First-principles data

Calculations on B1 Cd1 H5 in C2/c, monoclinic (-1% biaxial strain in the (001) plane) with hybrid DFT (HSE06) yield a unit cell dimension a of 6.686 Å, a lattice constant b of 7.320 Å, a c-axis lattice parameter of 6.660 Å, a mass density of 2.948 g/cc, a mean nearest-neighbor separation of 1.401 Å and a minimum first-shell distance around Cd of 1.836 Å.
With DFT (r2SCAN), we obtain for As1 Cu1 Sr1 in P4/nmm, tetragonal a formation energy from the elements of -0.81 eV per atom.
With PET-OMat-S (machine-learned potential), we obtain for Ag5 Sc4 Zr1 in P4/mmm, tetragonal a formation energy from the elements of -0.22 eV per atom.
Calculations on Al3 Cu1 Pt4 in P2/m, monoclinic with optB86b-vdW yield an atomic volume of 14.3 Å^3/atom.
Calculations on Al3 Np1 in Pm-3m, cubic (+4.5% uniaxial strain along [110]) with hybrid DFT (HSE06) (remark: not the ground state) yield an atomic volume of 20.1 Å^3/atom.
Calculations on S1 Se1 Sn6 Te4 in P-3m1, trigonal with MACE-MPA-0 (machine-learned potential) yield a formation energy from the elements of -0.34 eV per atom.
Calculations on Ag3 Cd1 in P6<sub>3</sub>/mmc, hexagonal with vdW-DF2 yield an atomic volume of 21.0 Å^3/atom.
With DFT (PBEsol), we obtain for Be1 Mg1 Se4 Zn2 in Aem2, orthorhombic a formation energy from the elements of -0.81 eV per atom.
Calculations on Sc5Ir4Pd in P4/mmm with hybrid DFT (HSE06) yield a calculated bandgap energy of 0.00 eV.
Calculations on wurtzite BeO in P63mc (-3.6% uniaxial strain along [1-100]) with r²SCAN+rVV10 yield a m<sub>e</sub>* of 0.60 m0.
Calculations on Mo1 Nb2 Se4 Te2 in P3m1, trigonal with OFR2 (remark: doubtful: it includes the strain energy of another functional's geometry) yield a formation energy from the elements of -0.72 eV per atom.
Calculations on ordered CdBe<sub>2</sub>Se<sub>1.5</sub>Te<sub>1.5</sub> in P3m1, trigonal (+1.6% biaxial strain in the (0001) plane) with GAM yield an atomic volume of 25.8 Å^3/atom.
Calculations on Fe1 Li4 N2 in Immm, orthorhombic with DFT (r2SCAN) (remark: doubtful: this method may have relaxed the cell to another structure than the given one) yield an atomic volume of 12.4 Å^3/atom.
With vdW-DF3-opt2, we obtain for Pd1 Se1 in P6<sub>3</sub>mc, hexagonal a N(E) within ~0.2 eV of E<sub>F</sub> of 0.878 states/eV per atom, an average Fermi velocity of 4.531 10⁵ m/s and a structural energy difference relative to the R-3m form of 166.1 meV/atom.
Calculations on C<sub>5</sub>H<sub>6</sub>N<sub>2</sub>S<sub>5</sub> in P-1, triclinic with DFT-LDA yield a calculated smallest direct gap of 0.941 eV.
Calculations on ordered Mg<sub>1.5</sub>Cd<sub>0.5</sub>SnO<sub>3</sub> in P4mm, tetragonal with hybrid DFT (HSE06) (remark: doubtful: it includes the strain energy of another functional's geometry) yield a formation energy from the elements of -1.64 eV per atom.
With RS-DDH, we obtain for O1 Pb2 Po1 in P4/nmm, tetragonal a calculated bandgap energy of 0.76 eV.
Calculations on Cl4 Cs2 I2 Sn1 in I4/mmm, tetragonal with BEEF-vdW yield a bulk modulus K of 10 GPa.
Calculations on Ba1 Co1 Ge2 Pb1 in I4mm, tetragonal with DFT (PBEsol) yield an atomic volume of 21.8 Å^3/atom.
Calculations on Co2 Cu5 Ni5 in C2/m, monoclinic with DFT (PBEsol) yield a N(E) within ~0.4 eV of E<sub>F</sub> of 1.091 states/eV per atom, a spin polarisation of the electronic states near the Fermi level of -53.15 % and a maximum spin magnetic moment on a single atom of 1.728 μ_B.
Calculations on Cr5 Fe3 Mn3 Si5 in R3m, rhombohedral (-3% biaxial strain in the (0001) plane) with DFT (r2SCAN) (remark: doubtful) yield an atomic volume of 11.3 Å^3/atom.
Calculations on ordered Si<sub>0.5</sub>Ge<sub>0.5</sub>O<sub>2</sub> in Cmmm, orthorhombic with SevenNet-0 (machine-learned potential) yield a bulk modulus K of 247 GPa.
With MS1, we obtain for As2 Pb1 Si1 in I-42d, tetragonal (on the lattice of CdSiAs2) a N(E) within ~0.2 eV of E<sub>F</sub> of 0.242 states/eV per atom.
With PET-OMat-S (machine-learned potential), we obtain for Co1 Ru1 Zr2 in R-3m, rhombohedral (remark: not the ground state) a Hill shear modulus of 56.97 GPa, an aggregate Young's modulus Y (VRH) of 152.4 GPa, a maximum zone-centre vibrational frequency of the computational cell of 202.3 cm⁻¹, a Hill-averaged Poisson ratio of 0.338, a v<sub>L</sub> (polycrystal) of 5.275 km s⁻¹ and a polycrystalline shear wave velocity of 2.609 km s⁻¹.